Relaxed structures from a DFT study of CH3OH adsorbed on Mo(110) precovered with 1.1 PhMe per nm²

They can include metastable forms and reference structures, such as a clean host or a free molecule. Learned potentials proposed many of the starting structures, and made any amorphous part.

A slab (C15H20Mo100O), relaxed in rev-vdW-DF2 with the first 50 atoms held:
136
Lattice="13.6343 0 0 -4.5448 12.8545 0 0 0 25" pbc="T T F"
Mo 0 0 6
Mo 2.727 0 6
Mo 5.454 0 6
Mo 8.181 0 6
Mo 10.907 0 6
Mo -0.909 2.571 6
Mo 1.818 2.571 6
Mo 4.545 2.571 6
Mo 7.272 2.571 6
Mo 9.998 2.571 6
Mo -1.818 5.142 6
Mo 0.909 5.142 6
Mo 3.636 5.142 6
Mo 6.363 5.142 6
Mo 9.089 5.142 6
Mo -2.727 7.713 6
Mo 0 7.713 6
Mo 2.727 7.713 6
Mo 5.454 7.713 6
Mo 8.181 7.713 6
Mo -3.636 10.284 6
Mo -0.909 10.284 6
Mo 1.818 10.284 6
Mo 4.545 10.284 6
Mo 7.272 10.284 6
Mo 0.909 1.286 8.226
Mo 3.636 1.286 8.226
Mo 6.363 1.286 8.226
Mo 9.089 1.286 8.226
Mo 11.816 1.286 8.226
Mo 0 3.856 8.226
Mo 2.727 3.856 8.226
Mo 5.454 3.856 8.226
Mo 8.181 3.856 8.226
Mo 10.907 3.856 8.226
Mo -0.909 6.427 8.226
Mo 1.818 6.427 8.226
Mo 4.545 6.427 8.226
Mo 7.272 6.427 8.226
Mo 9.999 6.427 8.226
Mo -1.818 8.998 8.226
Mo 0.909 8.998 8.226
Mo 3.636 8.998 8.226
Mo 6.363 8.998 8.226
Mo 9.089 8.998 8.226
Mo -2.727 11.569 8.226
Mo 0 11.569 8.226
Mo 2.727 11.569 8.226
Mo 5.454 11.569 8.226
Mo 8.181 11.569 8.226
Mo 13.615 0.001 10.448
Mo -0.908 2.566 10.437
Mo 0.909 5.142 10.432
Mo 6.369 5.135 10.444
Mo 9.084 5.146 10.444
Mo 2.724 7.716 10.434
Mo -3.631 10.286 10.444
Mo 1.834 10.281 10.446
Mo 4.551 10.292 10.447
Mo 6.359 12.845 10.447
Mo 0.906 12.853 10.445
Mo 2.708 0.013 10.458
Mo 1.812 2.593 10.457
Mo 4.552 2.565 10.451
Mo 7.272 2.571 10.451
Mo 10.009 2.57 10.466
Mo -1.81 5.143 10.476
Mo 3.628 5.141 10.477
Mo 0.004 7.692 10.455
Mo 5.446 7.715 10.466
Mo 8.18 7.713 10.45
Mo 10.901 7.719 10.45
Mo -0.891 10.273 10.458
Mo 7.264 10.289 10.475
Mo 3.644 12.849 10.476
Mo 3.675 1.267 12.585
Mo 6.367 1.292 12.618
Mo 9.071 1.312 12.568
Mo 2.757 3.818 12.583
Mo 5.469 3.85 12.607
Mo 8.179 3.858 12.609
Mo 10.859 3.91 12.608
Mo 4.601 6.377 12.607
Mo 7.274 6.429 12.605
Mo 9.987 6.434 12.607
Mo -0.938 6.47 12.58
Mo -1.853 9.015 12.587
Mo 6.382 8.986 12.581
Mo 9.09 8.993 12.608
Mo -2.719 11.555 12.583
Mo -0.013 11.584 12.586
Mo 2.686 11.58 12.569
Mo 8.206 11.56 12.581
Mo 0.935 1.263 12.737
Mo 11.838 1.296 12.677
Mo 0 3.845 12.659
Mo 1.816 6.446 12.659
Mo 0.883 9.021 12.737
Mo 3.615 8.979 12.662
Mo 5.465 11.55 12.661
C 12.109 3.118 14.613
C 3.378 7.208 14.607
C 13.115 0.863 14.833
C 0.933 2.875 14.777
C -0.223 3.732 14.842
C 2.074 6.596 14.841
C 0.921 7.457 14.799
C 3.551 8.636 14.847
C 2.381 9.467 14.815
C 0.835 1.415 14.911
C 11.938 1.688 14.855
H 11.233 3.751 14.883
H 4.254 6.574 14.874
C 1.025 8.916 14.913
O 5.045 11.625 14.955
H 1.895 3.3 15.105
H -0.037 7.037 15.139
H 4.555 12.462 15.105
H 2.491 10.505 15.155
H 8.476 12.681 15.182
H -0.157 4.708 15.326
H 2.012 5.624 15.336
H 4.468 9.001 15.31
H 11.03 1.341 15.352
H 2.872 1.054 15.564
H -1.004 9.289 15.588
H 0.039 10.728 15.586
H -2.716 12.472 15.606
C 1.848 0.706 15.78
C 0.022 9.642 15.782
H 6.492 10.428 15.764
C 5.902 11.3 16.073
H 6.581 12.132 16.311
H 1.641 0.889 16.853
H 0.246 9.481 16.855
H 5.286 11.052 16.951

A slab (C15H20Mo100O), relaxed in rev-vdW-DF2 with the first 50 atoms held:
136
Lattice="13.6343 0 0 -4.5448 12.8545 0 0 0 25" pbc="T T F"
Mo 0 0 6
Mo 2.727 0 6
Mo 5.454 0 6
Mo 8.181 0 6
Mo 10.907 0 6
Mo -0.909 2.571 6
Mo 1.818 2.571 6
Mo 4.545 2.571 6
Mo 7.272 2.571 6
Mo 9.998 2.571 6
Mo -1.818 5.142 6
Mo 0.909 5.142 6
Mo 3.636 5.142 6
Mo 6.363 5.142 6
Mo 9.089 5.142 6
Mo -2.727 7.713 6
Mo 0 7.713 6
Mo 2.727 7.713 6
Mo 5.454 7.713 6
Mo 8.181 7.713 6
Mo -3.636 10.284 6
Mo -0.909 10.284 6
Mo 1.818 10.284 6
Mo 4.545 10.284 6
Mo 7.272 10.284 6
Mo 0.909 1.286 8.226
Mo 3.636 1.286 8.226
Mo 6.363 1.286 8.226
Mo 9.089 1.286 8.226
Mo 11.816 1.286 8.226
Mo 0 3.856 8.226
Mo 2.727 3.856 8.226
Mo 5.454 3.856 8.226
Mo 8.181 3.856 8.226
Mo 10.907 3.856 8.226
Mo -0.909 6.427 8.226
Mo 1.818 6.427 8.226
Mo 4.545 6.427 8.226
Mo 7.272 6.427 8.226
Mo 9.999 6.427 8.226
Mo -1.818 8.998 8.226
Mo 0.909 8.998 8.226
Mo 3.636 8.998 8.226
Mo 6.363 8.998 8.226
Mo 9.089 8.998 8.226
Mo -2.727 11.569 8.226
Mo 0 11.569 8.226
Mo 2.727 11.569 8.226
Mo 5.454 11.569 8.226
Mo 8.181 11.569 8.226
Mo 4.547 2.567 10.45
Mo 12.724 2.567 10.438
Mo 0.91 5.144 10.431
Mo 6.363 5.135 10.449
Mo 9.087 5.147 10.444
Mo 2.726 7.716 10.436
Mo -3.628 10.287 10.444
Mo 4.551 10.296 10.448
Mo 6.357 12.844 10.447
Mo 0.903 12.85 10.446
Mo 2.708 0.014 10.459
Mo 8.178 0.004 10.466
Mo 13.615 0.002 10.451
Mo 1.811 2.592 10.458
Mo 7.259 2.581 10.458
Mo 10.006 2.565 10.466
Mo -1.808 5.142 10.477
Mo 3.638 5.133 10.48
Mo 0.007 7.693 10.455
Mo 5.448 7.718 10.468
Mo 8.18 7.711 10.451
Mo 10.903 7.719 10.451
Mo -0.887 10.271 10.459
Mo 1.838 10.281 10.451
Mo 7.278 10.28 10.47
Mo 3.656 1.254 12.581
Mo 6.36 1.279 12.584
Mo 9.069 1.289 12.586
Mo 2.753 3.809 12.572
Mo 8.197 3.867 12.58
Mo 10.858 3.9 12.613
Mo 4.604 6.404 12.59
Mo 7.292 6.445 12.598
Mo 9.992 6.431 12.609
Mo -0.938 6.465 12.584
Mo -1.848 9.015 12.585
Mo 6.386 9.001 12.589
Mo 9.092 8.991 12.612
Mo -2.717 11.55 12.584
Mo -0.009 11.582 12.583
Mo 2.708 11.577 12.59
Mo 5.453 11.569 12.576
Mo 8.202 11.56 12.585
Mo 0.93 1.263 12.74
Mo 11.828 1.291 12.683
Mo 0 3.839 12.659
Mo 5.453 3.855 12.709
Mo 1.816 6.445 12.653
Mo 0.886 9.021 12.745
Mo 3.624 8.994 12.684
C 12.071 3.074 14.617
C 3.396 7.226 14.619
C 13.083 0.823 14.836
C 0.896 2.842 14.795
C -0.261 3.696 14.842
C 2.097 6.595 14.836
C 0.934 7.443 14.797
C 2.37 9.469 14.832
C 0.802 1.381 14.917
C 11.907 1.647 14.866
H 11.193 3.706 14.885
H 4.276 6.601 14.884
C 3.551 8.652 14.869
C 1.02 8.903 14.919
O 5.61 4.02 14.994
H 6.361 4.659 15.013
H 1.853 3.27 15.13
H -0.019 7.01 15.137
H 2.467 10.508 15.177
H 8.435 12.641 15.184
H 10.994 1.273 15.333
H -0.202 4.67 15.332
H 2.044 5.62 15.327
H 4.463 9.032 15.334
H 2.838 1.012 15.563
H 6.798 2.409 15.648
H -1.018 9.248 15.583
H 0.009 10.697 15.597
H -2.753 12.434 15.608
C 1.814 0.668 15.785
H 5.023 2.233 15.807
C 0.004 9.611 15.787
C 5.863 2.928 15.914
H 1.609 0.849 16.858
H 5.909 3.32 16.94
H 0.222 9.445 16.86

A slab (C15H20Mo100O), relaxed in rev-vdW-DF2 with the first 50 atoms held:
136
Lattice="13.6343 0 0 -4.5448 12.8545 0 0 0 25" pbc="T T F"
Mo 0 0 6
Mo 2.727 0 6
Mo 5.454 0 6
Mo 8.181 0 6
Mo 10.907 0 6
Mo -0.909 2.571 6
Mo 1.818 2.571 6
Mo 4.545 2.571 6
Mo 7.272 2.571 6
Mo 9.998 2.571 6
Mo -1.818 5.142 6
Mo 0.909 5.142 6
Mo 3.636 5.142 6
Mo 6.363 5.142 6
Mo 9.089 5.142 6
Mo -2.727 7.713 6
Mo 0 7.713 6
Mo 2.727 7.713 6
Mo 5.454 7.713 6
Mo 8.181 7.713 6
Mo -3.636 10.284 6
Mo -0.909 10.284 6
Mo 1.818 10.284 6
Mo 4.545 10.284 6
Mo 7.272 10.284 6
Mo 0.909 1.286 8.226
Mo 3.636 1.286 8.226
Mo 6.363 1.286 8.226
Mo 9.089 1.286 8.226
Mo 11.816 1.286 8.226
Mo 0 3.856 8.226
Mo 2.727 3.856 8.226
Mo 5.454 3.856 8.226
Mo 8.181 3.856 8.226
Mo 10.907 3.856 8.226
Mo -0.909 6.427 8.226
Mo 1.818 6.427 8.226
Mo 4.545 6.427 8.226
Mo 7.272 6.427 8.226
Mo 9.999 6.427 8.226
Mo -1.818 8.998 8.226
Mo 0.909 8.998 8.226
Mo 3.636 8.998 8.226
Mo 6.363 8.998 8.226
Mo 9.089 8.998 8.226
Mo -2.727 11.569 8.226
Mo 0 11.569 8.226
Mo 2.727 11.569 8.226
Mo 5.454 11.569 8.226
Mo 8.181 11.569 8.226
Mo 5.448 0 10.442
Mo 13.613 0 10.45
Mo 4.551 2.566 10.45
Mo 7.272 2.571 10.449
Mo 12.726 2.563 10.436
Mo 0.91 5.141 10.431
Mo 6.369 5.137 10.445
Mo 9.084 5.147 10.444
Mo 2.726 7.717 10.435
Mo 10.902 7.718 10.45
Mo -3.63 10.285 10.443
Mo 1.836 10.283 10.447
Mo 4.547 10.29 10.442
Mo 2.708 0.013 10.459
Mo 1.812 2.592 10.457
Mo 10.009 2.567 10.471
Mo -1.81 5.141 10.477
Mo 3.63 5.142 10.475
Mo 0.005 7.692 10.456
Mo 5.445 7.719 10.472
Mo 8.18 7.714 10.45
Mo -0.89 10.272 10.457
Mo 7.262 10.289 10.477
Mo 3.644 12.849 10.475
Mo 6.359 12.845 10.453
Mo 3.676 1.266 12.585
Mo 6.364 1.293 12.61
Mo 9.068 1.317 12.572
Mo 2.758 3.813 12.582
Mo 5.467 3.851 12.607
Mo 8.178 3.859 12.607
Mo 10.861 3.914 12.61
Mo 4.596 6.376 12.609
Mo 7.274 6.428 12.604
Mo 9.986 6.433 12.607
Mo -0.938 6.472 12.582
Mo -1.852 9.018 12.586
Mo 6.378 8.986 12.579
Mo 9.091 8.992 12.604
Mo -2.714 11.555 12.583
Mo -0.007 11.584 12.584
Mo 2.697 11.581 12.571
Mo 8.221 11.558 12.574
Mo 0.933 1.26 12.743
Mo 11.834 1.297 12.698
Mo 0.002 3.845 12.66
Mo 1.818 6.438 12.654
Mo 0.883 9.022 12.736
Mo 3.607 8.986 12.676
Mo 5.453 11.564 12.658
C 12.133 3.13 14.579
C 3.353 7.179 14.61
H 6.043 12.755 14.742
C 13.143 0.873 14.83
C 0.956 2.89 14.768
C -0.201 3.747 14.832
C 2.053 6.558 14.837
C 0.892 7.408 14.773
C 2.337 9.426 14.833
C 0.86 1.432 14.913
C 11.953 1.698 14.866
H 11.261 3.766 14.861
H 4.232 6.549 14.88
C 3.517 8.608 14.855
C 0.984 8.868 14.909
O 5.676 11.855 14.947
H 1.918 3.317 15.095
H -0.067 6.979 15.103
H 2.423 10.461 15.181
H 8.505 12.701 15.21
H -0.142 4.715 15.332
H 1.993 5.585 15.329
H 4.432 8.968 15.331
H 2.901 1.077 15.562
H 11.143 1.442 15.559
H -1.054 9.223 15.565
H -0.012 10.661 15.612
H -2.687 12.494 15.616
H 3.811 12.56 15.627
C 1.877 0.729 15.783
C -0.03 9.572 15.782
C 4.678 11.979 15.985
H 4.366 10.964 16.254
H 1.673 0.918 16.855
H 0.177 9.384 16.854
H 5.127 12.465 16.865

A slab (C15H20Mo100O), relaxed in rev-vdW-DF2 with the first 50 atoms held:
136
Lattice="13.6343 0 0 -4.5448 12.8545 0 0 0 25" pbc="T T F"
Mo 0 0 6
Mo 2.727 0 6
Mo 5.454 0 6
Mo 8.181 0 6
Mo 10.907 0 6
Mo -0.909 2.571 6
Mo 1.818 2.571 6
Mo 4.545 2.571 6
Mo 7.272 2.571 6
Mo 9.998 2.571 6
Mo -1.818 5.142 6
Mo 0.909 5.142 6
Mo 3.636 5.142 6
Mo 6.363 5.142 6
Mo 9.089 5.142 6
Mo -2.727 7.713 6
Mo 0 7.713 6
Mo 2.727 7.713 6
Mo 5.454 7.713 6
Mo 8.181 7.713 6
Mo -3.636 10.284 6
Mo -0.909 10.284 6
Mo 1.818 10.284 6
Mo 4.545 10.284 6
Mo 7.272 10.284 6
Mo 0.909 1.286 8.226
Mo 3.636 1.286 8.226
Mo 6.363 1.286 8.226
Mo 9.089 1.286 8.226
Mo 11.816 1.286 8.226
Mo 0 3.856 8.226
Mo 2.727 3.856 8.226
Mo 5.454 3.856 8.226
Mo 8.181 3.856 8.226
Mo 10.907 3.856 8.226
Mo -0.909 6.427 8.226
Mo 1.818 6.427 8.226
Mo 4.545 6.427 8.226
Mo 7.272 6.427 8.226
Mo 9.999 6.427 8.226
Mo -1.818 8.998 8.226
Mo 0.909 8.998 8.226
Mo 3.636 8.998 8.226
Mo 6.363 8.998 8.226
Mo 9.089 8.998 8.226
Mo -2.727 11.569 8.226
Mo 0 11.569 8.226
Mo 2.727 11.569 8.226
Mo 5.454 11.569 8.226
Mo 8.181 11.569 8.226
Mo 13.615 0.001 10.448
Mo -0.908 2.566 10.437
Mo 0.907 5.142 10.433
Mo 6.366 5.138 10.445
Mo 9.088 5.146 10.44
Mo 2.726 7.718 10.437
Mo 10.904 7.715 10.446
Mo -3.629 10.287 10.446
Mo 1.839 10.284 10.448
Mo 0.903 12.852 10.445
Mo 2.707 0.013 10.457
Mo 8.175 0.003 10.468
Mo 1.812 2.593 10.456
Mo 4.551 2.566 10.451
Mo 7.274 2.571 10.454
Mo 10.005 2.568 10.469
Mo -1.81 5.14 10.475
Mo 3.628 5.144 10.476
Mo 0.005 7.692 10.454
Mo 5.443 7.719 10.474
Mo 8.167 7.718 10.454
Mo -0.887 10.272 10.457
Mo 4.563 10.285 10.459
Mo 7.275 10.281 10.473
Mo 6.357 12.844 10.451
Mo 3.671 1.27 12.584
Mo 6.361 1.294 12.614
Mo 9.07 1.291 12.589
Mo 2.754 3.813 12.586
Mo 5.464 3.85 12.604
Mo 8.178 3.852 12.607
Mo 10.853 3.906 12.611
Mo 4.582 6.373 12.606
Mo 7.277 6.413 12.576
Mo 9.989 6.434 12.603
Mo -0.941 6.467 12.584
Mo -1.844 9.017 12.59
Mo 9.123 9.005 12.575
Mo -2.713 11.555 12.585
Mo -0.011 11.59 12.584
Mo 2.707 11.581 12.58
Mo 5.457 11.582 12.571
Mo 8.215 11.576 12.59
Mo 0.933 1.261 12.742
Mo 11.83 1.294 12.681
Mo 0 3.839 12.657
Mo 1.812 6.443 12.655
Mo 0.877 9.023 12.732
Mo 3.614 8.988 12.68
Mo 6.377 9.002 12.681
C 12.08 3.083 14.615
C 3.347 7.209 14.614
C 13.094 0.834 14.829
C 0.906 2.852 14.79
C -0.253 3.704 14.84
C 2.048 6.582 14.838
C 0.887 7.431 14.779
C 2.323 9.454 14.831
C 0.813 1.392 14.916
C 11.915 1.655 14.861
H 11.201 3.714 14.882
H 4.224 6.574 14.878
C 3.505 8.639 14.858
C 0.975 8.892 14.909
H 7.387 9.793 14.916
O 6.674 9.113 14.992
H 1.863 3.28 15.125
H -0.07 7 15.109
H 2.423 10.491 15.177
H 8.45 12.65 15.175
H 11.005 1.282 15.335
H -0.195 4.679 15.329
H 1.991 5.609 15.33
H 4.416 9.029 15.313
H 8.047 7.605 15.516
H 2.848 1.038 15.579
H -1.068 9.239 15.552
H -0.035 10.684 15.596
H -2.732 12.449 15.602
C 1.825 0.682 15.786
H 6.318 7.28 15.845
C -0.048 9.595 15.772
C 7.102 8.046 15.873
H 0.157 9.416 16.846
H 1.609 0.854 16.859
H 7.213 8.438 16.894
